Computed values

Q: What does PBEsol give for N impurity at the hcp Ru (112̄3)[11̄00] symmetric tilt GB (1.21 solute atoms per nm²) (remark: the same calculation in r2SCAN missed its lab check)?
A: The segregation energy from its most stable site in bulk Ru (negative if bound) (most stable site) is -1.59 eV.